bare MgO(100), Zr atom (bonded to 4 N, and to O of the surface) of intact adsorbed Zr(NMe2)4, coverage 0.71 per nm² by r²SCAN+rVV10 -> smallest bonded Zr–N distance 2.09 Å, longest Zr-N bond distance 2.17 Å, interatomic distance of the Zr-O bond (adsorbate to substrate) 2.27 Å, vertical position with respect to the top non-H surface atom prior to adsorption 2.6 Å